compound, symmetry, measured, functional, result
calcium-ferrite-type CaGa2O4, Pnma, -, r2SCAN, density 5.61 g cm⁻³; formation energy ΔE_cp relative to the most competing phases 0 meV/atom; E_coh per atom 5.16 eV atom⁻¹
Sr2Te5Cl2, Cmcm, -, rev-vdW-DF2, density 5.32 g cm⁻³; formation energy ΔE_cp relative to the most competing phases 77 meV/atom; electronic density of states at the Fermi level N(E_F) 0.26 per eV per atom
CsCl-type VRu, -, -, PBEsol, density 9.63 g cm⁻³; formation energy ΔE_cp relative to the most competing phases 47 meV/atom; electronic density of states at the Fermi level N(E_F) 1.51 per eV per atom
ScAl5N5, P3m1, -, r2SCAN, density 3.19 g cm⁻³; E_coh per atom 5.62 eV atom⁻¹; electronic density of states at the Fermi level N(E_F) 0.051 per eV per atom
VSbO5, C2/c, -, r²SCAN+rVV10, density 4.50 g cm⁻³; E_coh per atom 5.16 eV atom⁻¹
Cs2Cu2In2Te5, I-4, -, r²SCAN+rVV10, density 5.29 g cm⁻³; formation energy ΔE_cp relative to the most competing phases 98 meV/atom; E_coh per atom 3.10 eV atom⁻¹
ordered Ge0.5Si0.5As, R3m, -, r²SCAN+rVV10, density 4.42 g cm⁻³; formation energy ΔE_cp relative to the most competing phases 25 meV/atom; E_coh per atom 3.81 eV atom⁻¹
CsW2O6, Fd-3m, -, r2SCAN, density 7.18 g cm⁻³; formation energy ΔE_cp relative to the most competing phases 27 meV/atom; E_coh per atom 6.07 eV atom⁻¹; electronic density of states at the Fermi level N(E_F) 0.49 per eV per atom
Si2O3Br2, I213, -, r2SCAN, density 2.76 g cm⁻³; formation energy ΔE_cp relative to the most competing phases 46 meV/atom; E_coh per atom 5.16 eV atom⁻¹
B19 Mg0.5Cd0.5, -, -, r2SCAN, density 5.47 g cm⁻³; formation energy ΔE_cp relative to the most competing phases -20 meV/atom; E_coh per atom 1.50 eV atom⁻¹; electronic density of states at the Fermi level N(E_F) 0.27 per eV per atom
ScZrN2, P63/mmc, -, PBEsol, density 5.96 g cm⁻³; formation energy ΔE_cp relative to the most competing phases 66 meV/atom; electronic density of states at the Fermi level N(E_F) 0.39 per eV per atom
KNiF5, P212121, -, r2SCAN, density 3.47 g cm⁻³; formation energy ΔE_cp relative to the most competing phases -29 meV/atom; E_coh per atom 3.61 eV atom⁻¹
FeRuSi2, P21, -, r2SCAN, density 7.21 g cm⁻³; formation energy ΔE_cp relative to the most competing phases 28 meV/atom; E_coh per atom 5.53 eV atom⁻¹
MgSi8C8, R-3m, -, r2SCAN, density 3.18 g cm⁻³; formation energy ΔE_cp relative to the most competing phases 31 meV/atom; E_coh per atom 6.13 eV atom⁻¹
rock-salt ScP, Fm-3m, "density = 3.28 g/cm³ (X-ray), cohesive energy = 1062 kJ/mol, or 5.503 eV per atom (heats of formation)", r2SCAN, density 3.35 g cm⁻³; formation energy ΔE_cp relative to the most competing phases -267 meV/atom; E_coh per atom 5.40 eV atom⁻¹; electronic density of states at the Fermi level N(E_F) 0.10 per eV per atom
PtAu2S4, Fmmm, -, r²SCAN+rVV10, density 6.36 g cm⁻³; E_coh per atom 3.76 eV atom⁻¹
CsTl3Br4, Pm-3m, -, r²SCAN+rVV10, density 5.71 g cm⁻³; formation energy ΔE_cp relative to the most competing phases 60 meV/atom; E_coh per atom 2.89 eV atom⁻¹
LiNbO2 (lithium niobite), P63/mmc, -, r2SCAN, density 5.75 g cm⁻³; E_coh per atom 6.03 eV atom⁻¹
Cd2SiTe4, Pc, -, r²SCAN+rVV10, density 5.59 g cm⁻³; formation energy ΔE_cp relative to the most competing phases 0 meV/atom; E_coh per atom 2.83 eV atom⁻¹
NaB12N12(N3), Amm2, -, r²SCAN+rVV10, density 2.20 g cm⁻³; E_coh per atom 6.50 eV atom⁻¹
NaTaO2, P63/mmc, -, r2SCAN, density 9.07 g cm⁻³; formation energy ΔE_cp relative to the most competing phases 15 meV/atom; E_coh per atom 6.10 eV atom⁻¹
BeAlAsTe, P3m1, -, r2SCAN, density 4.33 g cm⁻³; formation energy ΔE_cp relative to the most competing phases 28 meV/atom; E_coh per atom 3.65 eV atom⁻¹
Mg7NiO8, P4/mmm, -, r²SCAN+U, density 3.99 g cm⁻³; formation energy ΔE_cp relative to the most competing phases 3 meV/atom
AgCu3O2, Ibam, -, r²SCAN+U, density 6.50 g cm⁻³; formation energy ΔE_cp relative to the most competing phases 72 meV/atom